Q: What does RPBE ΔSCF on r²SCAN+rVV10 geometries give for a C atom (in C6H14N; bonded to H, N and 2 C; one of 2 alike) of the adsorbed product of the step SiH3* → SiH2* + H* (earlier: SiH3(NiPr2) dissociates at its bond to NiPr2) on clean TiN(100) surface (coverage 0.86 per nm²) (remark: its lab check passed, but had no case like this; the product may have lower forms; the hole is probably overscreened in this small cell)?
A: The binding energy of the C 1s photoemission line (zero at the Fermi level, calibrated using one measured line) is 286.21 eV.

Q: What does r2SCAN give for vacancy-mediated Li diffusion in niobium carbide (NbC) [Fm3̄m] (on Nb's site, paired with a vacancy of Nb)?
A: The QTAIM (Bader) net atomic charge of Li at the saddle point is 0.86 e, the magnetic moment of Li at the transition state is 0 Bohr magnetons, the saddle-point relaxation volume is 1.5 Å^3, the shortest Li-C interatomic distance at the saddle point is 2.03 Å and the shortest Li-Nb interatomic distance at the saddle point is 2.54 Å.

Q: What does r²SCAN molecular dynamics give for one impact of a neutral 50 eV Ar atom on NH₂- and NH-terminated a-Si₃N₄ (rearranged structure) (incident at 55° from the normal, on a line that passes 1.34 Å from H 2.4 Å below the top and 1.36 Å from N 3.0 Å below the top, slab at 0 K, depths below the host's highest atom, negative above it) (remark: one trajectory, not a mean; a learned potential made the glass)?
A: The E_kin,proj(t = 0.8 fs) is 50.02 eV, the E_kin,proj(t = 5 fs) is 49.98 eV, the E_kin,proj(t = 9.2 fs) is 49.79 eV, the E_kin,proj(t = 13.4 fs) is 49.20 eV, the E_kin,proj(t = 17.6 fs) is 47.32 eV and the E_kin,proj(t = 22 fs) is 42.88 eV.

Task: estimate the r²SCAN+rVV10 result for the band of the O-H stretch of weakly hydrogen-bonded OH bonded to Si (one mode per cell) at the reacting site after the step O-HfCl3* + Me2NNH2 → O-HfCl2(NHNMe2)* + HCl (earlier: HfCl4 binds at O-H and loses Cl as HCl) on α-cristobalite SiO2(101) with 4.9 single silanols per nm² (1.6 nm² cell) (remark: the product may have lower forms).
Answer: mean length of the bonds involved in the stretch 0.963 Å, Cartesian spring constant between the bonded atoms along the internuclear axis 49.4 eV/Å² and H···O hydrogen-bond length 2.49 Å

Task: estimate the CCSD(T)//ωB97X-D3(BJ) result for the vapor-phase conversion of Rh(CH₂CHCH₂)(CO)₂ into RhH(CH₂CHCH₂)(CH₃O)(CO)₂ via CH₃OH oxidative addition (remark: the same calculation in ωB97M-V missed its lab check on transition metals' reaction enthalpies; the path may end in a higher isomer of the product).
Answer: enthalpy of reaction at 298 K 82.0 kJ/mol

Q: What does r2SCAN give for an O atom (bonded to 1 Ga and 2 Zn; 3.91 Å from the defect) at an O vacancy (charge 0; the missing O was bonded to 1 Ga and 3 Zn; nearest metals Ga at 1.4 Å, Zn at 2.0 Å, Zn at 2.4 Å, Zn at 2.5 Å and Ga at 3.4 Å) in amorphous Ga-Zn oxide (Ga:Zn = 1:2) (remark: not checked against measurements; a learned potential made the glass; includes a lasting rearrangement of the glass; with the core hole its sign may differ)?
A: The O 1s BE shift (initial state only) vs. mean O BE of the defect-free film is -0.27 eV and the ΔEB(O 1s, initial state) with respect to the same site in the defect-free cell is -0.23 eV.

Q: What does PBEsol on HSE06 geometries give for a Cr-for-Al substitution in α-alumina (charge +1, spin 1, about C1 symmetry, nucleus: O with 1 Cr at 1.84 Å and 3 Al at 1.89 to 2.04 Å, 1.84 Å from the atom with the most spin)?
A: The ¹⁷O A_iso is 3.00 MHz, the A_dip(¹⁷O) (A∥ = A_iso + 2A_dip) is -3.49 MHz, the e²qQ/h for ¹⁷O is -2.36 MHz and the net spin within the atom's Voronoi cell is 0.018 electrons.

Q: What does r²SCAN+rVV10//rev-vdW-DF2 give for the dissociation of Ta(CH₃O)(NH₂)* into Ta(CH₃O)(NH)* and H* on N-terminated ε-TaN(101̄1) (remark: the same calculation in rev-vdW-DF2 missed its lab check; the barrier may be too low, as DFT didn't follow the whole path)?
A: The activation energy (Ea) relative to the adsorbed reactant state is 0.92 eV.

Q: What does DD-PBE0 on HSE06 geometries give for an Al-for-Hf substitution paired with a W-for-Hf substitution in monoclinic hafnium oxide [P2₁/c] (charge -1, spin 1, about C1 symmetry, nucleus: Hf with 7 O at 2.02 to 2.32 Å, 3.35 Å from the atom with the most spin) (remark: hardly checked against measurements for such a metal; the isotropic part lacks core polarization)?
A: The isotropic hyperfine coupling constant of ¹⁷⁷Hf is 6.01 MHz and the ¹⁷⁷Hf anisotropic hyperfine parameter b (A∥ = a + 2b) is -0.17 MHz.

Q: What does RPBE//r²SCAN+rVV10 give for a neutral Te atom on Ge's site in clean Ge(001)-2×1 (1.28 nm² cell) (remark: r2SCAN+rVV10 missed its lab check; may include the trapping of the dopant's carrier)?
A: The ΔE(9→2), negative when favorable is -1.60 eV, the segregation energy from the ninth to the third atomic layer (under a dimer row), negative if favourable is -1.09 eV, the energy change on moving the atom from the ninth to the fourth layer, between dimer rows is -0.62 eV and the segregation energy from layer 9 to layer 6, negative if favorable is -0.32 eV.

Task: estimate the r²SCAN+rVV10 result for the reaction HBr(g) → Br(surface) + 1/2 H2(g) on initially bare Ag(111), after adsorbing 3.5 Br per nm² (0.86 nm² cell) (remark: this method missed its lab check).
Answer: avg. reaction energy, zero to current coverage -1.45 eV

Q: What does harmonic transition-state theory on optB88-vdW//rev-vdW-DF2 give for the surface reaction CH₃CHCHC(a) → CH₂CHCHC(a) + H(a) on the Si termination of hexagonal MoSi₂(101̄1) (remark: the same calculation in rev-vdW-DF2 missed its lab check on barriers)?
A: The decadic logarithm of the forward rate coefficient in s⁻¹ at 200 °C is 0.8, the decadic logarithm of the forward rate coefficient in s⁻¹ at 300 °C is 2.9, the decadic logarithm of the forward rate coefficient in s⁻¹ at 400 °C is 4.4 and the log₁₀(k_−1/s⁻¹), reverse step, per site with θ = 1 for each reacting adsorbate, T = 300 °C is 2.3.

Task: estimate the LAK on r²SCAN geometries result for an O atom (bonded to 2 Ga and 1 Zn; 2.78 Å from the defect) at interstitial H (charge -1; as H on metal; nearest metals Ga at 1.6 Å, Zn at 2.1 Å, Ga at 2.9 Å, Zn at 3.0 Å and Zn at 3.3 Å) in amorphous ternary oxide containing gallium and zinc in a mole ratio of 1 to 1 (remark: such values missed their lab check; a learned potential made the glass; usually not the lowest form at this charge).
Answer: ¹⁷O quadrupolar coupling constant C_Q 5.62 MHz

Q: What does LDA give for a SnSSe (Se-Sn-S from the bottom) on ZrS₂ bilayer in AbC AbC stacking (sites lettered from the bottom, anions in capitals, strained to a common lattice) (remark: not checked against measurements)?
A: The valence-band maximum (VBM) vs. vacuum above the slab is -6.294 eV and the conduction-band minimum (CBM) measured from the upper-surface vacuum level is -5.839 eV.

Q: What does RPBE at r²SCAN's lattice give for substitutional O paired with substitutional O in cubic diamond (carbon) (charge +1, Cs symmetry, atom: the defect's O with the shorter distance to its nearest C, with 2 C as neighbours)?
A: The Einstein wavenumber ν̃_E in the stiffest direction with the remaining atoms held fixed (supercell of 96 sites, one k-point) is 826 cm-1.

Q: What does TASK on r²SCAN geometries give for anatase TiO2 (I41/amd) with Zr on 6.25% of the Ti sites (1.8×10²¹ cm⁻³) (periodic array of neutral dopants, at the undoped r2SCAN lattice, no spin-orbit coupling) (remark: not checked against measurements)?
A: The zone-folding-corrected conduction-band group velocity relative to the undoped band's, at the Fermi level that one electron per dopant would give is 1.02, the spectral weight of the unfolded conduction band at the hypothetical EF for n = N_dopant is 93 %, the fraction of conduction-band weight on zirconium at the level one electron per dopant would fill to is 0.5 % and the host CB weight on the substitution site before doping (at EF for one electron per dopant) is 6.0 %.

Task: estimate the DD-PBE0 on HSE06 geometries result for a Mn-for-Ga substitution paired with a N interstitial in alpha-gallium nitride (charge 0, spin 5/2, about C1 symmetry, nucleus: Ga with 4 N at 1.85 to 1.92 Å, 3.62 Å from the atom with the most spin) (remark: a state with opposed spins is lower; not HSE06's ground state).
Answer: CQ(⁶⁹Ga) 24.2 MHz and net spin within the atom's Voronoi cell -0.011 electrons

Task: estimate the optB88-vdW//rev-vdW-DF2 result for MoO₂Br₂* + Zn* → MoO₂Br* + ZnBr* on Mo(110) predosed to 14.3 Zn per nm² (1.12 nm² cell) (remark: the same calculation in rev-vdW-DF2 missed its lab check on clean surfaces' barriers; the top lies below the separated reactants or products).
Answer: activation energy Ea (reference: reactants adsorbed separately) -0.06 eV

Q: What does r²SCAN with semicore states give for an O atom (bonded to 2 In and 1 Ga at 1.83 to 2.23 Å) in amorphous ternary oxide containing indium and gallium in a mole ratio of 2 to 1 (defect-free, quenched sample 7) (remark: such values missed their lab check; a learned potential made the glass)?
A: The ¹⁷O quadrupolar coupling constant C_Q is 5.32 MHz.

Q: What does DD-RSH-CAM give for a Re-for-Al substitution in ordered AlSb₀.₅As₀.₅ [P4̄m2] (an ordered alloy) (remark: a charge may not be stable)?
A: The highest stable charge q is 2 e and the q_min (lowest stable charge state) is -1 e.

Task: estimate the transition-state theory with Eckart tunneling on ωB97M-V//ωB97X-D3(BJ) result for the gas-phase abstraction GeH4 + O → GeH3 + OH.
Answer: log10 of the per-collision reaction probability at 100 °C in the high-pressure limit -1.4, log10 of the per-collision reaction probability at 200 °C in the high-pressure limit -1.4, log10 of the per-collision reaction probability at 300 °C in the high-pressure limit -1.3 and log10 of the per-collision reaction probability at 400 °C in the high-pressure limit -1.3

Q: What does r2SCAN give for a C-for-La substitution in hexagonal lanthanum oxide (net spin 0 μB at charge +1 and 1 μB at charge 0) (remark: one charge is never the lowest (negative U); the host also self-traps holes; such values missed their lab check)?
A: The photoluminescence linewidth at 0 K for recombination of a valence-band hole with the defect in charge state 0 is 0.45 eV.

Q: What does harmonic transition-state theory on optB88-vdW//rev-vdW-DF2 give for the reaction Ir(CH2CHCH2)(CO)3* + O* → Ir(CH2CHCH2)(CO)2* + CO2* on Ir(211) precovered with 7.7 O per nm² (1.82 nm² cell) (remark: the same calculation in rev-vdW-DF2 missed its lab check on clean surfaces' barriers; an adsorbed state may be short-lived; it may split as it lands; the barrier may be too high, as the path starts above the reactants' lowest state; a lower path, on which other bonds change too, may exist; may be too fast, as any rise to the separated fragments isn't counted)?
A: The common logarithm of the rate constant of the forward reaction in s⁻¹ per site, at 200 °C and unit coverages is -1.3, the common logarithm of the rate constant of the forward reaction in s⁻¹ per site, at 300 °C and unit coverages is 1.0 and the common logarithm of the rate constant of the forward reaction in s⁻¹ per site, at 400 °C and unit coverages is 2.7.

Q: What does r²SCAN+rVV10 give for the reaction P-O + CH3OH → P-OCH3 + H-O of one molecule with one P-O bond in P2O5-SiO2 glass with an atomic ratio Si:P of 8:1 (model composition Si₃₂P₄O₇₄) (at one 1.58 Å bond picked as typical, with the attacked P bonded to 4 O, and the leaving O to 2 P at an angle of 132° to the bond) (remark: this method missed its lab check on reaction energies; the glass is a bond-switching model)?
A: The ΔrG at 25 °C and gas partial pressures of 1 bar each is 0.51 eV, the ΔrG at 400 °C and gas partial pressures of 1 bar each is 1.24 eV and the ΔrG at 900 °C and gas partial pressures of 1 bar each is 2.17 eV.